{"formula": "Sb-doped In₂O₃ (Ia-3, 9.5×10²⁰ cm⁻³, 3.12% of In sites substituted)", "case": "ordered array of neutral impurities, 6 nearest-neighbor O, pure host's r2SCAN lattice, local symmetry -3, spin-orbit coupling neglected", "xc": "HSE06 on r2SCAN geometries", "remark": "this method missed its lab check; another form is close in energy, and other methods may prefer it", "m*_opt (electrons) [m₀]": 0.426, "bare plasma frequency ωp [eV]": 2.49}